Simulation summary

(0001)-oriented hexagonal La2O3 with a hydroxylated surface (OH coverage: 10.0 nm⁻²), gain peak (mostly the antisymmetric deformation of CH3 bonded to Si) in the infrared difference spectrum (after less before, reacting groups only, field normal to the surface, 20 cm-1 line width) of the step O-H* + SiMe3(NMe2) → O-SiMe3* + HNMe2, cell area 1.2 nm² by r2SCAN+rVV10 (remark: such values missed their lab check in r2SCAN+rVV10; one of several forms of this termination; the product may have lower forms) -> harmonic normal-mode frequency 1453 cm-1
a-GeSe2, reaction Se-Se + CH3OH → Se-OCH3 + H-Se of one molecule with one Se-Se bond, representative site, Se–Se bond 2.35 Å, attacked Se bound to 1 Se and 1 Ge, leaving Se bound to 1 Se and 1 Ge at 97° to the bond by r2SCAN+rVV10 (remark: not checked against measurements; a learned potential made the glass; includes a lasting rearrangement of the glass) -> relative energy ΔE of the reactant complex (free gas + empty glass = 0) -0.44 eV
CuAu-I GaAlAs2, I dopant on an As site (I_As), ordered alloy, elemental reference states for all atomic chemical potentials by r2SCAN with HSE06 band edges (remark: not checked against measurements) -> defect formation energy E^f for a mid-gap Fermi level 1.96 eV, equilibrium charge state for a mid-gap Fermi level 2 e
alpha-Al2O3 in R-3c, Zn on Al's site next to interstitial Cu, charge +1, spin 1/2, about C1 symmetry, nucleus: O with 3 Al at 1.86 to 2.07 Å, 1 Cu at 1.95 Å and 1 Zn at 2.13 Å, 1.95 Å from the atom with the most spin by r2SCAN on HSE06 geometries (remark: the sign means little, as η is near 1) -> eQV_zz/h at the ¹⁷O nucleus 2.26 MHz